First-principles data

[HSE06-D3(BJ)//r2SCAN+rVV10] clean Si(001)-(2×1) surface with rebonded SB step edges, reaction SiH3CH3(g) → SiH2CH3* + H* (dissociative adsorption) at two neighbouring rebonded atoms at a step's foot (bare Si and bare Si), A = 4.73 nm² per surface cell (remark: not checked against measurements; other bonds change too; the steps were kept buckled, though a level form with spins is lower in some methods): adsorption energy before reaction (negative if bound) = -0.84 eV